Calculated properties

According to r²SCAN, Ba3CaPt [R3m, #160] has a magnetic moment per atom of 0.07 μ_B/atom. According to vdW-DF3-opt2, CsTaNbTe4 [Pmm2, #25] has a magnetic moment per atom of 0.00 μ_B/atom. According to PBEsol, ScPd5Be2 [I4/mmm, #139] has a magnetic moment per atom of 0.00 μ_B/atom. According to r²SCAN, SrZnSn2O6 [R3, #146] has a magnetic moment per atom of 0.00 μ_B/atom.